DFT results

LDA gives tetragonal MgSnO2 in P4mm, tetragonal a CBM effective mass of 0.55 mₑ.